We ran r²SCAN+D3(BJ) on AsF3 (Pna21) and found that its calculated density is 3.537 g/cm3, its average nearest-neighbor distance ⟨dNN⟩ is 1.746 angstrom, its minimum first-shell distance around As is 1.743 angstrom and its distance from As to its farthest first-shell neighbor is 1.751 angstrom.

When In4BAs3Sb2 (Cm) is calculated with HSEsol+SOC (remark: doubtful: the gap is so narrow that the bands may be inverted), the effective mass of electrons is 0.03 m_e.

We ran r²SCAN+SOC on SrMgAg2 (R-3m) and found that its near-Fermi-level density of states (DOS, window half-width ≈ 0.2 eV) is 0.455 states/eV per atom and its average band velocity magnitude at EF is 7.693 10⁵ m/s.

We ran PBEsol on Sc2PbHfO6 (R3) (on the lattice of Sc2PbTiO6) and found that its computed minimum vertical band gap is 3.224 eV.

When BaLaTe2 (C2/m) is calculated with HSEsol, the near-Fermi-level density of states (DOS, window half-width ≈ 0.4 eV) is 0.399 states/eV per atom.

We ran r²SCAN+rVV10 on Heusler NbRu2Al (under uniaxial strain of +1.5% in the [111] direction) and found that its near-Fermi-level density of states (DOS, window half-width ≈ 0.2 eV) is 0.045 states/eV per atom, its total energy per atom referenced to zero strain is 3.142 meV atom⁻¹ and its uniaxial tensile stress (negative in compression) is 4.809 GPa.

We ran PET-MAD-S 1.6 (machine-learned potential) on half-Heusler TaIrGe and found that its E_form is -0.67 eV per atom.

We ran mBEEF on FeIr7 (Fm-3m) (remark: not the ground state) and found that its E_form is -0.06 eV per atom.